Calculated properties

Formula  Symmetry  Case  Method  Result
PtNiGe2  Pmc21  -1.6% biaxial strain in the (001) plane  WC  density of states N(E) averaged over approximately E_F ± 0.2 eV 0.289 states/eV per atom
TaVSe5  I4mm  at 3 GPa  PBE  density of states N(E) averaged over approximately E_F ± 0.2 eV 0.641 states/eV per atom; largest local spin magnetic moment μ_spin 0.003 Bohr magnetons